r²SCAN+rVV10 gives MgO(111) fluorinated to 13.1 bridging F per nm², then loaded with 6.6 adsorbed HF per nm² (simulation cell with a 0.92 nm² cross-section parallel to the surface) (remark: a rebuilt layer, which a real surface needn't reach; from a provisional projection) a mean ICOHP of the intact back bonds to F, O before the modification (lifted surface Mg bonded to 2 F of the added atoms) of -1.32 eV and a mean ICOHP of the intact back bonds to F, O after the modification (lifted surface Mg bonded to 2 F of the added atoms) of -1.14 eV.